tetragonal FeOsO4 (P-421m, tetragonal) was studied in UppASD on a fit to orders in HSE06, where its AFM transition temperature T_N (as used in spin dynamics) equals 879 K, its frequency at the top of the magnon spectrum at 300 K equals 41.1 THz and its highest-energy magnon linewidth at 300 K equals 1.9 THz.